DFT results

| Compound | Symmetry | Case | observed | Functional | Result |
|---|---|---|---|---|---|
| monoclinic Cd3I4Se2Te | Pm | - | - | HSE | formation energy per atom -0.57 eV/atom |
| tetragonal AuIn2 | I4/mcm | - | AuIn2 (Fm-3m): formation enthalpy -18 kcal/mol (298.15 K) | r²SCAN | formation energy per atom -0.19 eV/atom |
| monoclinic KLa2NiO5 | P21/c | - | - | r2SCANh | net magnetic moment μ 0.11 μ_B/atom |
| monoclinic LiNiO2 | C2/m | - | LiNiO2 (layered, R-3m): density 4.8 g/cm³ (theoretical (crystallographic) density) | r2SCAN+U | density 4.84 g/cm3; E_compound − E_competing phases 6 meV per atom |
| rhombohedral KNbO8V2 | R-3 | no spin | - | r²SCAN | G-modulus 21 GPa; modulus of elasticity 46 GPa |
| hexagonal Cs5I3Se | P63/mcm | - | - | HSE | computed electronic band gap 2.21 eV |
| NbNiSi | Pnma | - | - | GGA-PBE | density 7.29 g/cm3; E_compound − E_competing phases -99 meV per atom; E_coh 6.17 eV/atom; DOS(EF) 0.66 per eV per atom |
| tetragonal CaSi3 | I4/mmm | - | - | r²SCAN | G-modulus 47 GPa; modulus of elasticity 112 GPa |
| tetragonal B4Co4Y | P42/nmc | - | - | r²SCAN | density 7.06 g/cm3 |
| rhombohedral CaMgSe2 | R-3m | - | - | r²SCAN | computed min. direct gap 3.47 eV |
| tetragonal CrNb2O6 | P42/mnm | - | - | r2SCAN+U | density 5.52 g/cm3 |
| Rb2Y2SnS6 | P-31m | - | - | r²SCAN | computed electronic band gap 1.77 eV |
| monoclinic BeO4V2 | P21/c | - | - | r2SCAN+U | largest site-resolved magnetic moment 1.58 μ_B; magnetic polarization J 0.71 T; energy advantage of parallel spin alignment over the best alternative arrangement 1 meV per magnetic atom |
| trigonal Ge2Te | P-3m1 | - | - | r2SCAN+rVV10 | V/N 26.3 Å³/atom |
| Na(HF)2F·H2O | P-1 | - | - | HSE | computed electronic band gap 8.01 eV |
| β-Br3Sb | - | - | - | HSE | computed electronic band gap 3.86 eV |
| Y2Te3 | P-3m1 | - | - | HSE | computed min. direct gap 2.47 eV |
| orthorhombic HfNiS2 | Pnma | - | - | r²SCAN | density 7.45 g/cm3; E_compound − E_competing phases 43 meV per atom; E_coh 5.54 eV/atom |
| rhombohedral CuPdPt | R3m | - | - | r²SCAN | density 14.36 g/cm3; E_coh 4.65 eV/atom; DOS(EF) 0.95 per eV per atom |
| monoclinic C2CuN2Tl | P21/c | - | - | HSE | computed min. direct gap 3.33 eV; density 4.00 g/cm3 |
| TaP2 | Cmc21 | - | TaP2 (NbAs2 type, C2/m): density 8.41 g/cm³ | r²SCAN | density 8.38 g/cm3; E_compound − E_competing phases 96 meV per atom; E_coh 5.57 eV/atom; DOS(EF) 0.53 per eV per atom |
| hexagonal AlHfPd | P-62m | - | - | r²SCAN | V/N 17.3 Å³/atom |
| orthorhombic Ra2Sb2Zn | Ibam | - | - | r2SCAN+rVV10 | V/N 38.0 Å³/atom |
| monoclinic AsO4Sb | P21/m | - | - | HSE | computed electronic band gap 4.72 eV |
| orthorhombic BaNiO2 | Cmcm | - | - | r²SCAN | spin polarisation of the current along its most favourable direction 0.0 %; largest altermagnetic band splitting 0.00 eV; avg. altermagnetic splitting ΔE_avg 0.000 eV |
| orthorhombic FGeN | Iba2 | - | - | r2SCAN+rVV10 | net magnetic moment μ 0.00 μ_B/atom |
| monoclinic Ge4LiNa7O12 | P2/m | - | - | r²SCAN | net magnetic moment μ 0.00 μ_B/atom |
| orthorhombic Al2BrClO2 | Pmm2 | - | - | r2SCAN+rVV10 | net magnetic moment μ 0.00 μ_B/atom |
| CoCrO3 | Pnma | - | - | r2SCAN+U | net magnetic moment μ 0.20 μ_B/atom |
| monoclinic CuF6Fe | P21/c | - | - | r²SCAN | density 4.08 g/cm3; E_compound − E_competing phases 8 meV per atom; E_coh 3.87 eV/atom |
| monoclinic AgF4Ni | P2/c | - | - | r2SCAN+U | V/N 12.8 Å³/atom |
| orthorhombic GaI4La3 | Immm | - | - | rev-vdW-DF2 | V/N 38.3 Å³/atom |